Simulation summary

| Crystal | Case | Method | Remark | Activation barrier from reactants adsorbed at infinite separation [eV] |
|---|---|---|---|---|
| the reaction Ir(Me-amd)(CO)2* + O* → Ir(CH3NC(CH3)NCH2)(CO)2* + OH* on Ir(111) precovered with 7.4 O per nm² | 1.61 nm² cell, Me-amd: N,N'-dimethylacetamidinate | r²SCAN+rVV10//rev-vdW-DF2 | the same calculation in rev-vdW-DF2 missed its lab check on clean surfaces' barriers | 1.22 |
| reaction Ru(dmpd)2* + O* → Ru(dmpd)* + CH3C(CH2)CHC(CH3)CH2O* on Ru(0001) | dmpd: 2,4-dimethylpentadienyl | r²SCAN+rVV10//rev-vdW-DF2 | the same calculation in rev-vdW-DF2 missed its lab check; the path may rise further; only an estimate, as no saddle converged | 0.20 |